* AgCuHgGeSe4 in I-4, +0.5% biaxial strain in the (100) plane: HISS atomic volume 24.7 Å³/atom